DFT results

DFT (r2SCAN) gives the (110) surface of BN (space group F-43m) (19.1 Å slab, relaxed in the 1×1 cell, cut between atomic planes 1.28 Å apart, with B and N outermost on both sides, for the N atom 1.24 Å below the outermost atom) an outward displacement from the bulk site of 0.03 Å, a lateral displacement from the bulk site of 0.02 Å, a Bader charge of -2.26 e and a shortest N-B distance of 1.51 Å.
DFT (r2SCAN) gives the Ca_In defect in bixbyite In2O3 (q = -1, In site (6 × O, 2.18 Å)) (remark: such values missed their lab check, which had only other elements) an initial-state In 3d binding-energy shift from the perfect crystal (mean over 6 atoms 3.4 Å from the defect's centre) of -0.43 eV and an initial-state In 3d binding-energy shift from the perfect crystal (mean over 3 atoms 3.8 Å from the defect's centre) of -0.35 eV.
RPBE on r2SCAN geometries predicts that Mn diffusing by the vacancy mechanism in tungsten carbide (WC) (space group P-6m2, No. 187) (W-substitutional, in a pair with V_W, rich limits at Δμi = 0 or zero vacancy formation energy, whichever is reached first, without other compounds) (remark: the same calculation in r2SCAN missed its lab check; diffusion in real samples may be far faster) has an activation energy of diffusion with equilibrium vacancies (W-rich) of 9.62 eV and an activation energy of diffusion with equilibrium vacancies (C-rich) of 9.21 eV.
r2SCAN ΔSCF on r2SCAN+rVV10 geometries gives an O atom (bonded to H and C; donating an H bond to N) of intact adsorbed HCOOH on bare TiN(100) (coverage 0.86 per nm²) (remark: its lab check passed, but had no case like this; at best metastable, as a reacted form is lower) a core-level O 1s binding energy (from the Fermi level, calibrated to one measured line) of 533.44 eV.